Computed values

trigonal HfSn4S4Se6 (P3m1) was studied in rev-vdW-DF2, where its volume equals 24.8 Å³/atom.

Within MACE-MPA-0+D3(BJ) (machine-learned potential), trigonal Ca3Mg2Au2P4 (P-3m1) is found to have a volume of 20.3 Å³/atom.

Within r2SCAN meta-GGA, trigonal Nb4W2Mo3 (P-3m1) ((0001) biaxial strain, ε = -0.5%) is found to have a volume of 16.6 Å³/atom.

tetragonal Cu3NbTe4 (I-42m) was studied in HSE06 hybrid DFT, where its volume equals 27.4 Å³/atom.